DFT results

| formula | space group | theory | Hill shear modulus [GPa] | E_Hill [GPa] | highest Γ-point phonon frequency of the simulation cell [cm^-1] | energy of mixing ΔE_mix (reference states: FePt5Ni6 and FeCo5Ni6, both in space group Immm) [meV/atom] | polycrystalline Poisson's ratio ν (Hill average) | longitudinal wave speed c_L in a polycrystal [km s⁻¹] |
|---|---|---|---|---|---|---|---|---|
| Ni6Pt2Co3Fe | Immm, #71 | EAM (force field) | 64.56 | 174.0 | 300.7 | -23.96 | 0.347 | 4.819 |